Simulation summary

r2SCAN predicts that Cd<sub>4</sub>Mg<sub>2</sub>Se<sub>5</sub>S (P1, No. 1) has a CBM effective mass of 0.15 m₀.
PET-OMat-S (machine-learned potential) gives intermetallic FeCo<sub>7</sub> (Cmmm, No. 65) a lowest Γ-point phonon frequency excluding acoustic modes (imaginary reported as negative) of 132.8 cm⁻¹.
PBEsol predicts that intermetallic WMoRu<sub>5</sub>Ag (Amm2, No. 38) (remark: doubtful: the average over energy may be far from the value at the Fermi level itself, and can even change the other way) has a DOS near E<sub>F</sub> (about ±0.2 eV) of 0.783 states/eV per atom.
r2SCAN gives intermetallic Pd<sub>3</sub>Zn<sub>2</sub>In (P4/mmm, No. 123) a volume per atom of 15.2 Å³ per atom.